Benchmark for Xe (P63/mmc)

Bulk modulus
- calculated, r2SCAN+D3(BJ): 2.93 GPa
- calculated, PET-MAD-S 1.6+D3(BJ) (machine-learned potential): 4.23 GPa
- calculated, rVV10: 6.03 GPa
- calculated, HSE06+D3: 1.68 GPa
- calculated, LDA: 6.79 GPa
- calculated, SevenNet-l3i5+D3(BJ) (machine-learned potential): 6.6 GPa
- calculated, rev-vdW-DF2: 3.23 GPa
- calculated, vdW-DF3-opt2: 4.19 GPa
- lab: 4.3 GPa (hcp, high-pressure phase)